DFT results

tantalum trisulfide (C2/m), relaxed using the r2SCAN functional, b the shortest axis and a the longest
functional: r2SCAN + Boltzmann transport with a constant mean free path
remark: not checked against measurements; without dispersion, so weakly bound layers or chains may lie too far apart
transverse orbital magnetoresistance Δρ/ρ (averaged over three axes, with field times mean free path at 100 T nm): 2.2 %
transverse orbital magnetoresistance Δρ/ρ (averaged over three axes, with field times mean free path at 1000 T nm): 110 %
longitudinal orbital magnetoresistance Δρ/ρ (averaged over three axes, with field times mean free path at 100 T nm): 2.2 %
longitudinal orbital magnetoresistance Δρ/ρ (averaged over three axes, with field times mean free path at 1000 T nm): 63 %

Mg$_3$Pt (P6$_3$cm), DFT-r2SCAN optimised crystal structure
functional: r2SCAN + Boltzmann transport with a constant mean free path
remark: not checked against measurements
transverse orbital magnetoresistance Δρ/ρ (averaged over three axes, with field times mean free path at 100 T nm): 10 %
transverse orbital magnetoresistance Δρ/ρ (averaged over three axes, with field times mean free path at 1000 T nm): 150 %
longitudinal orbital magnetoresistance Δρ/ρ (averaged over three axes, with field times mean free path at 100 T nm): 4.3 %
longitudinal orbital magnetoresistance Δρ/ρ (averaged over three axes, with field times mean free path at 1000 T nm): 44 %